First-principles data

reaction TiBr* + H* → Ti* + HBr* on Al-terminated γ-TiAl(110) by RPBE//rev-vdW-DF2 (remark: only an estimate, as no saddle converged; the top lies below the separated reactants or products) => Ea relative to separately adsorbed reactants 2.41 eV